We ran PBE on a neutral Ge_{Te} center (next to 6 Bi) in a sheet of GeBi2Te4 (28-atom simulation cell, biaxially strained in-plane by +3%) (remark: doubtful) and found that its work function is 5.02 eV.

We ran r²SCAN+rVV10 on a sheet of GeBi2Se4 (R3m) (thickness of 2 layers) (remark: doubtful: the k-mesh, or the interpolation on it, may be too coarse) and found that its work function is 4.62 eV.

When a (11-20) film of NbN (niobium nitride) (roughly 9 Å in thickness, outermost Nb sites occupied by Hf) is calculated with PBE, the work function is 4.05 eV.

We ran PBE on the ordered Ga0.5Al0.5 (100) surface (Aem2) (9.1 Å thick film) and found that its work function is 4.13 eV.